Zr6C5 (space group C2/m), on the lattice of Ti6C5 by r²SCAN -> mean nearest-neighbor separation 2.142 Å, average Zr-site bond length (5 nearest neighbors) 2.166 Å